DFT (r2SCAN) run on RuCo8 (#139) (remark: doubtful: two programs disagree under PBEsol) finished: net moment = 1.84 μB/atom
hybrid DFT (HSE06) run on Sn2Mn2Sm (#139) finished: net moment = 1.21 μB/atom